[SevenNet-l3i5+D3(BJ) (machine-learned potential)] ScInAl2N4 in P4mm: formation energy = -1.0 eV per atom